Calculated properties

r²SCAN gives an In atom (bonded to 5 O; 2.61 Å from the defect) at interstitial H (charge +1; as a hydroxyl; nearest metals Zn at 2.4 Å, Ga at 2.4 Å, In at 2.6 Å, In at 2.6 Å and In at 2.7 Å) in amorphous In-Ga-Zn oxide (In:Ga:Zn = 1:2:1) (remark: such values missed their lab check, which had only other elements; a learned potential made the glass) a quadrupole coupling C_Q of ¹¹⁵In of -157 MHz and a field-gradient asymmetry η of 0.27. r²SCAN gives the (Be_Al + Be_Al) complex in zinc-blende aluminum arsenide (charge-state-specific ground-state geometry) (remark: not checked against measurements) a lowest principal value of the elastic dipole (positive if it expands the crystal) (charge -1, Fermi level at the valence band top) of -13.8 eV, a middle principal value of the elastic dipole (positive if it expands the crystal) (charge -1, Fermi level at the valence band top) of -8.1 eV and a highest principal value of the elastic dipole (positive if it expands the crystal) (charge -1, Fermi level at the valence band top) of -7.4 eV. r2SCAN+rVV10 predicts that the reaction O-SiH2(NHtBu)* + NH2 → O-SiH(NHtBu)* + NH3 (hydrogen abstraction by a radical; following O-H* + SiH2(NHtBu)2 → O-SiH2(NHtBu)* + tBuNH2; the grafted Si is bonded to one O of the surface) on α-cristobalite SiO2(101) slab with 4.9 single Si–OH groups per square nanometer of surface (slab area 1.63 nm² per cell) (remark: no other adsorption site was searched) has a zero-point correction to the adsorption energy before reaction of 0.09 eV. r2SCAN on HSE06 geometries gives the (Be_Si + S_C) complex in 4H-silicon carbide (P6_3mc) (4H polytype, charge +1, spin 1/2, on the hexagonal site of Si and the quasi-cubic site of C, about C1 symmetry, nucleus: S with 1 Be at 2.09 Å and 3 Si at 2.17 to 2.19 Å, part of the defect, 3.08 Å from the atom with the most spin) a quadrupole coupling eQVzz/h of ³³S of 9.80 MHz and a net spin on the atom (in its Voronoi cell) of 0.023 electrons. GGA-PBEsol gives Pca2₁ Hf0.25Zr0.75O2 with 3.12% Sr on cation sites, compensated by vacancies on 1.56% of O sites (σ = 0, Zr24Hf7SrO63 SQS (one configuration), homogeneous P reversal through Pbcm, O anions traversing the metal planes) (remark: not checked against measurements) a switching barrier of 139.1 meV per formula unit, an energy of the reversed state relative to the start, with the dopants left in place of 0.2 meV per formula unit and a spontaneous polarization (half the charge switched along c) of 64.7 μC/cm². r2SCAN+rVV10//rev-vdW-DF2 predicts that the reaction SiH3N(CH3)2* → N(CH3)2* + SiH3* on Si-terminated NiSi2(111) precovered with 3.5 N(CH3)2 per nm² (1.15 nm² cell) (remark: the same calculation in rev-vdW-DF2 missed its lab check on clean surfaces' barriers; the layer rearranges into a higher form than its reference, and a lower one may exist; it binds differently on the clean surface; the clean surface's value is doubtful) has an energy of the transition state less that on the clean surface, both relative to the gas of 1.51 eV. PBEsol on HSE06 geometries gives a vacancy of O next to a vacancy of O in ZrSiO4 (I41/amd) (charge -1, spin 1/2, about C2 symmetry, nucleus: Zr with 6 O at 2.23 to 2.32 Å, with the most spin) (remark: this charge is never the stable one) a net spin on the atom (in its Voronoi cell) of 0.586 electrons. r2SCAN+rVV10 predicts that tetragonal (P42/nmc) HfO2 with Y on 12.5% of the cation sites and compensating vacancies on 3.12% of the O sites (clamped to the polar phase's (001) plane at +2% biaxial strain, in its own lowest orientation, one quasi-random Hf28Y4O62 cell) (remark: not checked against measurements; the tetragonal cell is distorted, and is tetragonal only on average) has a mean optical permittivity of 4.51. r²SCAN predicts that an O atom (bonded to 1 In and 2 Ga; 2.79 Å from the defect) at an O vacancy (charge +2; the missing O was bonded to 3 Ga; nearest metals Ga at 2.2 Å, Ga at 2.6 Å, Ga at 2.9 Å, Ga at 3.1 Å and Ga at 3.1 Å) in a-In-Ga-O (cation ratio In:Ga = 1:5) (remark: not checked against measurements; a learned potential made the glass; without the cell's charged background, about 0.2 eV higher per unit of positive charge; with the core hole its sign may differ) has an initial-state O 1s binding-energy shift (relative to its element's mean in the defect-free film) of 0.52 eV and an initial-state O 1s binding-energy shift (relative to the same atom without the defect) of 0.34 eV. HSE06 ΔSCF gives an O atom (bonded to 2 Si at 1.60 Å with an angle of 134°; 3.0 Å from the defect's centre; 5.2 Å into the amorphous SiO2 from the other interface) at interstitial H (charge -1; 6.0 Å into the amorphous SiO2 from the interface) in a stack of SiO2 on Si(111) (remark: atoms' shifts narrowly missed their lab check; one small model of the interface) a core-level O 1s binding-energy shift (relative to the mean line inside the amorphous SiO2 without the defect) of -0.84 eV. rev-vdW-DF2 predicts that the reaction Ir(hfac)(CO)2* → Ir(CF3C(O)CC(CF3)O)(CO)2* + H* on Ir(111) precovered with 23.0 B per nm² (1.61 nm² cell, hfac: hexafluoroacetylacetonate) (remark: the layer has a lower arrangement that the search missed; the surface itself rearranges; the layer rearranges into a higher form than its reference, and a lower one may exist; the search may have missed a lower arrangement of the layer) has a C-H distance in the transition state (breaking bond) of 1.54 Å, a magnitude of the transition state's imaginary frequency (rigid slab) of 1268 cm-1, a net Bader charge on the adsorbate in the transition state of -2.56 e and a zero-point correction to the forward barrier of -0.17 eV. r2SCAN-D4/SMD//B3LYP-D4 gives the aqueous oxidation of the Si-P bond of Si(OH)3-PH2 (a cluster model of phosphorus-doped silicon) by H2O2 (3 more waters included explicitly, 1 mol dm⁻³ etchant, oxidation proceeds stepwise) (remark: this method missed its lab check; in ωB97M-V/SMD it lies below a neighboring minimum, so is no barrier from that side) a Gibbs energy of the first transition state relative to the separated reactants (Si-O forms and H transfer, 25 °C) of 57.5 kJ/mol. r²SCAN gives an O atom (bonded to 4 Zn; 2.56 Å from the defect) at an O vacancy holding two H (charge +2; as one H on metal and a hydroxyl; the missing O was bonded to 4 Zn; nearest metals Zn at 1.8 Å, Zn at 1.9 Å, Zn at 2.1 Å, Zn at 2.4 Å and Zn at 3.4 Å) in amorphous Ga-Zn oxide (Ga:Zn = 1:2) (remark: not checked against measurements; a learned potential made the glass; without the cell's charged background, about 0.2 eV higher per unit of positive charge; with the core hole its sign may differ) an initial-state O 1s binding-energy shift (relative to its element's mean in the defect-free film) of -0.04 eV and an initial-state O 1s binding-energy shift (relative to the same atom without the defect) of 0.38 eV. harmonic transition-state theory on r2SCAN+rVV10//rev-vdW-DF2 gives the reaction Hf(NH3)Cp2Cl2* → HfCp2Cl2* + NH3* on Hf/N-terminated HfN(100) (remark: the same calculation in rev-vdW-DF2 missed its lab check on barriers; only an estimate, as no saddle converged) a log10 of the forward rate constant in s⁻¹ (200 °C) of 11.5, a log10 of the forward rate constant in s⁻¹ (300 °C) of 12.0, a log10 of the forward rate constant in s⁻¹ (400 °C) of 12.3 and a log10 of the backward rate constant in s⁻¹ (300 °C, per site at unit coverages) of 3.5. transition-state theory on PBEsol gives the Zr monomer at an A step (square microfacet) on Pt(111) (remark: the same calculation in r2SCAN+rVV10 missed its lab check on barriers; the adatom is metastable, as it's lower once it enters or rearranges the surface) a rate per path of descending the step by a hop (25 °C) of 7.6e-05 s⁻¹, a rate per path of descending the step by a hop (100 °C) of 0.16 s⁻¹, a rate per path of descending the step by a hop (250 °C) of 950 s⁻¹ and a rate per path of descending the step by a hop (400 °C) of 120000 s⁻¹. RPBE + harmonic transition-state theory on rescaled rev-vdW-DF2 geometries and vibrations gives diffusion of O toward the bulk at the Si/Ti-terminated Ti5Si3(0001) surface (4.2 at./nm² of adsorbed O (2 per simulation cell), weakest-bound atom migrating from the shallower (≤ 2.15 Å) to the deeper (2.15–4.3 Å) subsurface region, most stable site in each, others as surface spectators) (remark: not checked against measurements) a log10 of the rate constant in s⁻¹ (200 °C) of -7.0, a log10 of the rate constant in s⁻¹ (300 °C) of -3.5 and a log10 of the rate constant in s⁻¹ (400 °C) of -1.1. r2SCAN + T-matrix and Boltzmann transport gives La_Ga in wurtzite gallium(III) nitride (P6_3mc) (q = +1, S = 1/2, no electron-phonon scattering, orientational average) (remark: this method missed its lab check on dopants that give free carriers; the defect's scattering is probably a little low; leaves out scattering by the defect's spin or reorientation; rough, as its electronic state depends on the k-points; sensitive to a small gap between the defect's levels) a threshold defect concentration (lowering the lattice thermal conductivity at 300 K by 10%) of 1.4e+18 cm⁻³ and a threshold defect concentration (lowering the lattice thermal conductivity at 300 K by 50%) of 2.9e+19 cm⁻³. ωB97M-V/SMD//B3LYP-D4 gives the aqueous cleavage of the Si-O bond of Si(OH)F2-OH by HF2⁻ with NH4⁺ (3 extra explicit H2O, [preassociated etchant] = 1 M, associative mechanism) (remark: this method missed its lab check; the change with temperature is unreliable) a Gibbs energy barrier at 80 °C (largest rise from the reactants or any minimum reached first) of 36.5 kJ/mol and a log10 of the Eyring rate per bond in s⁻¹ (80 °C, 1 mol/L of preassociated etchant) of 7.5. ωB97M-V/SMD//B3LYP-D4 with 12 explicit outer waters gives aqueous [Sc(C4H3O6)(H2O)4] (capped trigonal prismatic, singlet, ligand bound by 1 alcohol O and 2 carboxyl O, protonated at alcohol O; ligand, in any protonation state: L-tartrate) a total intrinsic atomic orbital charge on the outer waters of 0.16 e. DD-r2SCAN predicts that Tc_Si in diamond cubic silicon (total magnetic moment 1 μB for q = 0 and 0 μB for q = -1) (remark: such values missed their lab check) has an emission width at 0 K (electron capture at charge 0) of 0.12 eV and an emission width at 0 K (hole capture at charge -1) of 0.11 eV. r2SCAN + harmonic transition-state theory predicts that an O vacancy near the interface of SiO2 on Si0.75Ge0.25(001) strained to Si (5.7 Å into the amorphous SiO2 from interface 1, total charge +1, reaction: Si-H-Si → Si-Si + H on a nearby anion) (remark: one path at one site in one model; only H's modes are counted; no tunnelling; not checked against measurements) has a kinetic isotope effect on the forward rate, hydrogen over deuterium (at 125 °C) of 1.7 and a kinetic isotope effect on the forward rate, hydrogen over deuterium (at 400 °C) of 1.5. rev-vdW-DF2 gives SiHCl3 adsorbed on Si-terminated CoSi2(111) precovered with 3.4 acac per nm² (1.49 nm² cell, acac: acetylacetonate) (remark: the layer rearranges into a lower form than its reference; the layer has a lower arrangement that the search missed) a longest Cl-Si bond length within the adsorbate of 2.05 Å and a Si-H bond length within the adsorbate of 1.48 Å. HISS gives Ni on Ti's site in rutile TiO2 (P42/mnm) (net spin 0 μB at charge 0 and 1 μB at charge -1) (remark: the same atoms are lower as another defect; the spin is unsure; a lower electronic state was found; depends on the cell's size; such values missed their lab check) a vertical emission energy if radiative (electron capture at charge 0) of 2.36 eV. RPBE on rescaled r2SCAN geometries predicts that a free-standing 0.75 nm thick (101) film of CuAl2 (I4/mcm) (12 atomic layers, both faces Al-terminated and cut 0.34 Å above the next Cu layer, with 4.3 Cl atoms/nm² adsorbed in an ordered layer on the top face, 300 K, current along [1-1-1]) (remark: not checked against measurements) has a ballistic conductance per width of 5.44 G₀/nm, a ballistic conductance per cross-sectional area of 0.552 ×10¹⁵ S/m², a ratio to the bulk's ballistic conductance per area of 0.568, a ratio to the bulk's conductivity (at the same constant relaxation time) of 0.296 and a ratio to the clean film's ballistic conductance (along the same crystal direction) of 0.867. HSE gives Y on Hf's site next to interstitial H in HfZrO4 (Pc) (polar orthorhombic phase, Hf and Zr in alternate (001) planes, charge -1, spin 1/2, about C1 symmetry, nucleus: Y with 7 O at 2.16 to 2.38 Å and 1 H at 2.41 Å, part of the defect, 3.39 Å from the atom with the most spin) (remark: hardly checked against measurements for such a metal; this charge is never the stable one; the isotropic part lacks core polarization) a principal ⁸⁹Y hyperfine value (smallest in size) of 0.64 MHz, a principal ⁸⁹Y hyperfine value (middle in size) of 2.22 MHz and a principal ⁸⁹Y hyperfine value (largest in size) of 2.45 MHz. HSE predicts that Al on Hf's site next to Al on Hf's site in monoclinic HfO2 (P21/c) (net spin 1 μB at charge -1 and 0 μB at charge -2, in a metastable form at charge -1) (remark: one charge is never the lowest (negative U); such barriers missed their lab check, and real ones can be far lower) has a classical capture barrier from the configuration-coordinate curves (electron capture at charge -1) of 1.02 eV. HSE gives the (Si_B + V_B) complex in c-boron arsenide (most stable configuration on the diffusion path) (remark: not checked against measurements) a relaxation volume (charge -2, Fermi level at the valence band top) of 11.0 Å³ and a relaxation volume (charge -2, Fermi level at the conduction band bottom) of 13.2 Å³. r²SCAN gives an O atom (bonded to 3 Ga; 2.64 Å from the defect) at interstitial H (charge -1; as H on metal; nearest metals Ga at 1.8 Å, In at 1.9 Å, Ga at 2.2 Å, Ga at 3.2 Å and Ga at 3.3 Å) in a-InGaZnO (In:Ga:Zn = 1:4:1) (remark: such values missed their lab check; a learned potential made the glass; usually not the lowest form at this charge; includes a lasting rearrangement of the glass) a quadrupole coupling C_Q of ¹⁷O of 6.02 MHz and a field-gradient asymmetry η of 0.34. r2SCAN+rVV10 predicts that single Nb atom on free-standing monolayer 1H-MoTe2 with one Te of the top layer substituted by O (adsorbed from below) (remark: this method missed its lab check) has a height above the sheet's mid-plane of -3.74 Å. r²SCAN gives Zn-doped, O-deficient tetragonal Hf0.5Zr0.5O2 (P42/nmc) with Zn on 3.12% of cation sites and compensating vacancies on 1.56% of O sites (in-plane lattice fixed to the polar phase's (111) plane at +2% biaxial strain, most stable orientation of this phase, one Zr16Hf15ZnO63 special quasirandom structure) (remark: the same calculation in r2SCAN+rVV10 missed its lab check; the tetragonal cell is distorted, and is tetragonal only on average) a mean static permittivity (at fixed strain) of 34.6, a static permittivity normal to the film (at fixed strain, with its fourfold axis at about 55° to the film's normal) of 30.2, a lowest principal static permittivity (at fixed strain) of 19.6, a middle principal static permittivity (at fixed strain) of 39.1 and a highest principal static permittivity (at fixed strain) of 45.3. HISS predicts that model 2 of an O vacancy with added 2 H near the a-HfO2/a-SiO2 interface (1.0 angstroms inside the HfO2 (amorphous) from interface 1) (remark: one site in one model; a metastable level in HSE06; the passivant doesn't stay bonded at the defect; the same calculation in HSE06 missed its lab check) has a transition level above valence band of amorphous HfO2 (+3/+2) of 1.89 eV. G0W0@ωB97X-D3(BJ)//ωB97X-D3(BJ) gives gaseous Ir(acac)(C2H4) (name: (acetylacetonato)(ethylene)iridium) (remark: not checked against measurements) a binding energy of occupied level 25 (counted from the highest, with levels of like energy grouped) of 22.8 eV, a binding energy of occupied level 26 (counted from the highest, with levels of like energy grouped) of 23.9 eV, a binding energy of occupied level 27 (counted from the highest, with levels of like energy grouped) of 24.9 eV and a binding energy of occupied level 28 (counted from the highest, with levels of like energy grouped) of 31.8 eV.